compound & space group & system & theory & result \\
\hline
Au₂CuSn₃ & No. 63 & - & HSE06 & average DOS within approximately ±0.4 eV of the Fermi level 0.332 states/eV per atom \\
Ba₂SrInO & No. 123 & substitutional Zr impurity at the Ba site (ZrBa), sublattice concentration 1/12 & AM05 & average DOS within approximately ±0.4 eV of the Fermi level 0.605 states/eV per atom \\
TaRh₅Ga₄ & No. 123 & neutral Ta-on-Ga antisite (TaGa) (site 1 of 2), supercell size: 40 atoms & r2SCAN+SOC & average DOS within approximately ±0.4 eV of the Fermi level 0.384 states/eV per atom \\
Mg2AuGa2 & C2/m & Ag substituting for Mg (9-fold site), 1 in 12 & r2SCAN+SOC & average DOS within approximately ±0.4 eV of the Fermi level 0.277 states/eV per atom \\
Ta2NbN3 & P-6 & - & LAK & average DOS within approximately ±0.4 eV of the Fermi level 0.099 states/eV per atom \\
Ta2CN & P-3m1 & neutral C vacancy, 32-atom cell & HSE06 & average DOS within approximately ±0.4 eV of the Fermi level 0.299 states/eV per atom \\
Ba2Ti2O5 & P4/mmm & Hf substituting for Ti, 1 in 8 & r2SCAN & average DOS within approximately ±0.4 eV of the Fermi level 0.357 states/eV per atom \\
Au₂Zn₂In & No. 139 & substitutional Pb impurity at the In site (PbIn), sublattice concentration 1/5 & PBEsol & average DOS within approximately ±0.4 eV of the Fermi level 0.299 states/eV per atom \\
Sr₃IrN₃ & No. 176 & - & AM05 & average DOS within approximately ±0.4 eV of the Fermi level 0.626 states/eV per atom \\
cubic perovskite SrFeO3 & Pm-3m & Nb substituting for Sr, 1 in 8 & r2SCAN & average DOS within approximately ±0.4 eV of the Fermi level 0.206 states/eV per atom; total spin moment per cell 34.74 μ_B; maximum spin magnetic moment on a single atom 3.659 μ_B \\
CaCu11Si & P-1 & neutral Si-on-Cu antisite (next to 8 Cu and 2 Si), 26-atom cell & HISS & average DOS within approximately ±0.4 eV of the Fermi level 0.231 states/eV per atom \\
AuSb₃Se₃ & No. 11 & - & r2SCAN+D4 & average DOS within approximately ±0.4 eV of the Fermi level 0.324 states/eV per atom \\